Calculated properties

Task: estimate the r2SCAN meta-GGA result for the (311) surface of ScVOs2 (Fm-3m).
Answer: surface energy 2.86 J/m2

Q: What does r2SCAN meta-GGA give for the (10-10) surface plane of HfMnAs2 (P3m1, No. 156) (remark: may be polar)?
A: The surface energy is 0.86 J/m2.

Task: estimate the r²SCAN+U result for the (01-15) surface plane of NiHfO3 (R-3, No. 148).
Answer: surface energy 1.26 J/m2

Task: estimate the r2SCAN meta-GGA result for the (112) surface plane of Ti3Co4Be7Si (Immm, No. 71) (spin polarisation off).
Answer: surface energy 2.62 J/m2

Task: estimate the r2SCAN meta-GGA result for the (113) surface plane of TaPt5Al (P4/mmm, No. 123).
Answer: surface energy 1.96 J/m2

Q: What does r2SCAN meta-GGA give for the (10-1) surface of HfTi4N (C2/c)?
A: The surface energy is 2.40 J/m2.

Task: estimate the r2SCAN meta-GGA result for the (201) surface of Zr2MoSi2 (P4/mbm).
Answer: surface energy 2.18 J/m2

Q: What does r2SCAN meta-GGA give for the (011) surface of HfSnO4 (Amm2)?
A: The surface energy is 1.50 J/m2.